At the r2SCAN + spin-orbit coupling level, n-type conduction in Th2Re2Si2C (C2/m) (remark: The undoped crystal's own electrons and holes change the coefficient by 10 μV/K or more up to 10²¹ per cm³ at 300 K, up to 10²¹ at 600 K and up to 10²¹ at 900 K, and the second set's often at heavier doping and lower temperature too. Those values hang on the overlap, and on giving electrons and holes the same relaxation time. r2SCAN can close a real gap. HSE06 gives these bands no gap) shows a Seebeck coefficient at 600 K (doping 1e+18 per cm³) of -9 μV/K, a Seebeck coefficient at 600 K (doping 1e+19 per cm³) of -9 μV/K, a Seebeck coefficient at 600 K (doping 1e+20 per cm³) of -12 μV/K and a Seebeck coefficient at 600 K (doping 1e+21 per cm³) of -32 μV/K. According to r2SCAN+U, tapiolite-(Mn) (manganese(II) tantalate) (at T = 300 K) has a cubic forces at classical thermal displacements percent of harmonic of 14, a four phonon percent of heat carrying phonons scattering of 13 and a tunnelling percent of conductivity of 10. At the r2SCAN+U and HSE06 level, YCrF6 (Fm-3m) (remark: has imaginary modes) shows an electronic permittivity of 2.03, a refractive index of 1.43, a birefringence of 0.000, a reflectance below the gap of 0.031, an electronic polarisability of 8.29 Å³ per formula unit and a highest polar longitudinal frequency of 670 cm-1. At the r2SCAN+U and HSE06 level, SrTi3(BO3)4 (C2) shows a highest polar longitudinal frequency of 1460 cm-1. According to r2SCAN, NaCrSe2 (R-3m) (at 300 K) has a frequency below which heat is carried (50%) of 91 cm-1 and a frequency below which heat is carried (90%) of 155 cm-1. According to r2SCAN+U, LaMnO4 (I41/amd) (at T = 600 K) has a cubic forces at classical thermal displacements percent of harmonic of 22, a four phonon percent of heat carrying phonons scattering of 15 and a tunnelling percent of conductivity of 11. According to r2SCAN+rVV10 and r2SCAN, Ba2Ca2BiPO (I4mm) has a largest shear thickness coupling k2 of 1.3 %, a largest clamped film e31f of 0.40 C/m² and a largest harvesting figure of 0.93 GPa. According to r2SCAN+U, ZnGaCrO4 (Imma) (remark: without LO-TO splitting) has a highest zone-center phonon of 695 cm⁻¹.